Computed values

[r²SCAN+rVV10] LuHBr2 (P63/mmc, #194): hole mass (harmonic mean over directions) = 1.261 m_e
[r²SCAN+D3(BJ)] CaLaAsSe (R3m, #160): hole mass (harmonic mean over directions) = 0.676 m_e
[r2SCAN] MgBeSe2 (Cm, #8): hole mass (harmonic mean over directions) = 0.518 m_e
[PBEsol] ordered YTlS0.5Se1.5 (P3m1, #156): hole mass (harmonic mean over directions) = 0.267 m_e, shear modulus (Hill average) = 24.85 GPa, Young's modulus (Hill average) = 63.16 GPa, elastic constant C11 = 76.37 GPa, elastic constant C12 = 28.14 GPa
[rMGGAC] IrTeCl (P3m1, #156): hole mass (harmonic mean over directions) = 1.128 m_e
[r²SCAN+SOC] Ca2SrI6 (P-62m, #189): hole mass (harmonic mean over directions) = 0.754 m_e
[PBEsol] ordered Na0.5Li0.5GaTe2 (I-4, #82): hole mass (harmonic mean over directions) = 0.393 m_e, shear modulus (Hill average) = 7.87 GPa, Young's modulus (Hill average) = 21.46 GPa, elastic constant C11 = 41.88 GPa, elastic constant C12 = 20.13 GPa
[TASK] SrLi2SiTe4 (I222, #23): hole mass (harmonic mean over directions) = 0.536 m_e
[PBEsol+D3] Mg4Hg2Te3S3 (P1, #1): hole mass (harmonic mean over directions) = 0.369 m_e, energy of mixing from Mg2HgTe3 and Mg2HgS3 in the Cc structure = 30.11 meV/atom
[r²SCAN+D3(BJ)] H2AlCl5 (P1, #1) (remark: doubtful): hole mass (harmonic mean over directions) = 4.785 m_e
[LDA] MgAt2 (P42/nmc, #137): hole mass (harmonic mean over directions) = 1.204 m_e
[PBEsol] Mg3Mn2HgTe6 (P3m1) (remark: not the ground state; doubtful: the gap is so narrow that the bands may be inverted): hole mass (harmonic mean over directions) = 0.306 m_e
[rVV10] SrLa2O4 (C2/m, #12) (remark: doubtful): hole mass (harmonic mean over directions) = 2.511 m_e
[PBEsol] ordered Rb0.8K0.2H (R-3m, #166) (remark: doubtful): hole mass (harmonic mean over directions) = 0.858 m_e
[rVV10] CoAsO4 (C2/m, #12) (remark: doubtful): hole mass (harmonic mean over directions) = 3.708 m_e
[r²SCAN+D3(BJ)] Y3BiSe4F4 (P3m1, #156): hole mass (harmonic mean over directions) = 0.670 m_e, highest zone-centre vibration of the computed cell = 370.6 cm⁻¹, energy of mixing from BiSeF and YSeF in the P3m1 structure = -6.877 meV/atom
[PBEsol] NaLiCdI4 (P2/m, #10) (remark: doubtful): hole mass (harmonic mean over directions) = 0.868 m_e
[vdW-DF3-opt1] CoIr3Sb4Te4 (R3, #146): hole mass (harmonic mean over directions) = 0.279 m_e, energy of mixing from IrSbTe and CoSbTe in the P213 structure = 6.600 meV/atom
[HSE06] SrSWO6 (P3, #143) (remark: doubtful): hole mass (harmonic mean over directions) = 4.486 m_e
[mBEEF] ordered Cs0.5K0.5LiSe (P4mm, #99): hole mass (harmonic mean over directions) = 1.063 m_e
[mBEEF] ordered Na0.5Li0.5ScTe2 (I-4, #82) (remark: doubtful): hole mass (harmonic mean over directions) = 2.840 m_e
[r2SCAN] SrCaHgP2 (Cmc21, #36): hole mass (harmonic mean over directions) = 0.251 m_e
[TASK] CaLaAgS3 (P21/m, #11) (remark: doubtful): hole mass (harmonic mean over directions) = 1.345 m_e
[r2SCAN] ordered Cd0.6Hg0.4Te (Imm2, #44): hole mass (harmonic mean over directions) = 0.116 m_e